Task: estimate the SevenNet-0 (machine-learned potential) result for neutral interstitial H in sodium strontium lanthanum fluoride (NaSrLaF6) (No. 143) (27-atom host supercell, chemical potentials taken from the elemental phases).
Answer: formation energy E_f 2.59 eV

Q: What does vdW-DF3-opt1 give for a neutral In-on-Bi antisite (site 1 of 2) in intermetallic Ni2InBi (No. 187) (36-atom host supercell, chemical potentials taken from the elemental phases) (remark: doubtful: it includes the strain energy of another functional's geometry)?
A: The formation energy E_f is -0.41 eV.

Task: estimate the MACE-MPA-0 (machine-learned potential) result for intermetallic Ir2PdNi (No. 166).
Answer: E_form 0.06 eV per atom

Task: estimate the PET-OMat-S (machine-learned potential) result for a Hf-on-Ca substitution in calcium yttrium copper germanide (Ca2YCu4Ge4) (No. 12) (substitution level 1/6).
Answer: substitutional energy -0.22 eV

Task: estimate the PET-OMat-S (machine-learned potential) result for a neutral Sc-on-Y antisite (site 1 of 2) in Y2ScAlN4 (I-4) (40-atom cell, from the pure elements).
Answer: formation energy E_f -0.23 eV

Q: What does HSE06 give for the (100) surface of Sr4Au2N (I4/mmm) (12.6 Å film)?
A: The calculated VBM–CBM gap is 0.00 eV.

Q: What does optB88-vdW give for the (110) surface of La5PSe4 (No. 139) (9.0 Å thick film)?
A: The work function Φ is 2.73 eV.

Task: estimate the PBEsol result for strontium palladium germanide (SrPd2Ge2) (No. 139).
Answer: density of electronic states g(E) within roughly 0.4 eV on either side of the Fermi level 0.541 states/eV per atom

Task: estimate the r2SCAN result for titanium niobium aluminum nitride (TiNbAlN) (No. 187).
Answer: a-axis length 3.002 angstrom and c lattice constant 13.91 angstrom

Q: What does HSE06 give for a Sn-on-Zr substitution in zirconium sulfide (Zr2S) (No. 194) (substitution level 1/16)?
A: The substitutional energy is 1.22 eV.

Q: What does HSE06 give for a neutral Zr-on-Cr antisite in Zr2Ti2CrN5 (R3m) (40-atom cell) (remark: doubtful)?
A: The M_tot per cell is 6.78 μ_B.

Q: What does LDA give for Cu substituting for Zn (site 1 of 2) in HgZn3S4 (Pmn21) (1 in 12) (remark: doubtful: the moment doesn't fit the electron count, so bands are partly filled on this k-mesh)?
A: The M_tot per cell is 0.844 μ_B and the maximum site-projected spin moment is 0.254 μ_B.

Q: What does MACE-MPA-0 (machine-learned potential) give for beryllium zinc telluride (BeZnTe2) (No. 156)?
A: The bulk modulus B is 54 GPa.

Task: estimate the PBEsol+DMFT result for a Ni-on-Pt substitution in Cr3Si-type Nb3Pt (doped with 12.5% nickel).
Answer: largest paramagnetic-state d-shell local moment at long times 0.161 μ_B and largest instantaneous d-shell magnetic moment 1.740 μ_B

Task: estimate the r²SCAN+rVV10 result for a Cu-on-Zn substitution in titanium zinc oxide (Ti3Zn2O) (No. 213) (substitution level 1/8).
Answer: density of electronic states g(E) within roughly 0.4 eV on either side of the Fermi level 0.820 states/eV per atom

Q: What does TASK give for YNi4Sb2 (P42/mnm)?
A: The calculated VBM–CBM gap is 0.00 eV.